When Ag at the Σ7 (321)[-111] symmetric tilt grain boundary in fcc Rh (substituting for Rh 2.4 Å from the boundary plane, one solute atom per 0.81 nm²) is calculated with r²SCAN (remark: this method missed its lab check), the segregation energy from a substitutional site in bulk Rh (negative if bound) is -0.16 eV.
When P at the coincidence-site interface joining Rh(111) to TiN(001) (substituting on the most compressed Rh site, one solute atom per 1.00 nm², matched at 16:11 surface cells, rotated by 4.3°, TiN strained by 2.4% and -0.8%) is calculated with r²SCAN (remark: not checked against measurements; an idealized interface, with no sites tried inside the TiN), the segregation energy from a substitutional site in bulk Rh (negative if bound) is -0.26 eV.
We ran r²SCAN on Cu segregant at the N-terminated Rh(111)/WC-type TaN(0001) coincidence interface (substituting on the most open Rh site, one solute atom per 1.00 nm², matched at 16:13 surface cells, rotated by 13.9°, TaN strained by 1.5% and 1.5%) (remark: not checked against measurements; an idealized interface, with no sites tried inside the TaN) and found that its segregation energy from a substitutional site in bulk Rh (negative if bound) is -0.08 eV.
We ran r²SCAN on tantalum at the coherent interface between Rh(111) and Ru(0001) (substituting for Rh 3.3 Å from the interface plane, one solute atom per 0.75 nm², matched at 1:1 surface cells, rotated by 0°, Ru strained by -0.6% and -0.6%) (remark: not checked against measurements; an idealized interface, with no sites tried inside the Ru) and found that its segregation energy from a substitutional site in bulk Rh (negative if bound) is 0.18 eV.
We ran RPBE on the Rh(111)/Si-terminated 3C-SiC(111) coincidence interface containing Mo (one solute atom per 0.75 nm², matched at 4:3 surface cells, rotated by 30°, SiC strained by 0.7% and 0.7%) (remark: not checked against measurements; an idealized interface, with no sites tried inside the SiC) and found that its segregation energy from a substitutional site in bulk Rh (negative if bound) (most stable site) is -0.08 eV.
We ran r²SCAN on Pd at the Rh(111)/β-Si3N4(0001) coincidence interface (substituting for Rh 0.8 Å from the interface plane, one solute atom per 1.56 nm², matched at 25:3 surface cells, rotated by 30°, Si3N4 strained by 2% and 2%) (remark: not checked against measurements; an idealized interface, with no sites tried inside the Si3N4) and found that its segregation energy from a substitutional site in bulk Rh (negative if bound) is -0.22 eV.
When Nb at the coincidence interface of Rh(111) with O-terminated α-quartz SiO2(0001) (one solute atom per 0.81 nm², matched at 13:4 surface cells, rotated by 13.9°, SiO2 strained by -1.5% and -1.5%) is calculated with r²SCAN (remark: not checked against measurements; an idealized interface, with no sites tried inside the SiO2; may depend strongly on the coverage), the segregation energy from a substitutional site in bulk Rh (negative if bound) (most stable site) is -2.36 eV.